A substitutional Ir impurity at the Co site (IrCo) in CoNiCuSi in F-43m, #216 (1 of 8 replaced) was studied in EV93, where its D(E) averaged from about 0.4 eV below to about 0.4 eV above EF equals 0.590 states/eV per atom and its spin polarization near EF equals -1.17 %.
Within HSE06, La2AsTe in R3m, #160 is found to have a D(E) averaged from about 0.4 eV below to about 0.4 eV above EF of 0.452 states/eV per atom.
Within r²SCAN, a neutral vacancy on the Pt sublattice (VPt) (site 1 of 4) in Pt9Cu2Ga in P4/mmm, #123 (48-atom host supercell) is found to have a D(E) averaged from about 0.4 eV below to about 0.4 eV above EF of 0.759 states/eV per atom.
Within r²SCAN, a substitutional Pt impurity at the Cu site (PtCu) in Ti5Cu in Cmmm, #65 (1 of 6 replaced) is found to have a D(E) averaged from about 0.4 eV below to about 0.4 eV above EF of 1.351 states/eV per atom.
A substitutional Zn impurity at the Sn site (ZnSn) in RuSn2 in I4/mcm, #140 (1 of 16 replaced) was studied in PBEsol, where its D(E) averaged from about 0.4 eV below to about 0.4 eV above EF equals 0.689 states/eV per atom.
Within PBEsol, a neutral native In interstitial (In_i) in InCr4NiSe8 in F-43m, #216 (28-atom host supercell) (remark: doubtful) is found to have a D(E) averaged from about 0.4 eV below to about 0.4 eV above EF of 0.388 states/eV per atom, a spin polarization near EF of 39.33 %, a net μ_spin per cell of 23.58 Bohr magnetons and a maximum atom-resolved spin moment of 2.901 Bohr magnetons.
Within HISS, a substitutional Cd impurity at the Al site (Cd_Al) in V6AlSn in Pm-3, #200 (1 of 4 replaced) is found to have a D(E) averaged from about 0.4 eV below to about 0.4 eV above EF of 0.643 states/eV per atom.
Within HSE06, a substitutional Ag impurity at the Al site (AgAl) in Ta4AlC3 MAX phase (Ag doping level: 25%) is found to have a D(E) averaged from about 0.4 eV below to about 0.4 eV above EF of 0.268 states/eV per atom.
A substitutional Sn impurity at the Al site (SnAl) in Cu2ZnAlSe4 in I-42m, #121 (1 of 4 replaced) was studied in r²SCAN, where its D(E) averaged from about 0.4 eV below to about 0.4 eV above EF equals 0.460 states/eV per atom.
Within r2SCAN+D4, CuGa4AlO8 in F-43m, #216 is found to have a D(E) averaged from about 0.4 eV below to about 0.4 eV above EF of 0.484 states/eV per atom.
Within r²SCAN, the neutral H interstitial (H_i) in NbW6Mo5 in Immm, #71 (24-atom host supercell) is found to have a D(E) averaged from about 0.4 eV below to about 0.4 eV above EF of 0.443 states/eV per atom.
A substitutional Ru impurity at the Fe site (RuFe) in MnFeSi2 in P4/mmm, #123 (1 of 8 replaced) was studied in vdW-DF-cx, where its D(E) averaged from about 0.4 eV below to about 0.4 eV above EF equals 0.715 states/eV per atom.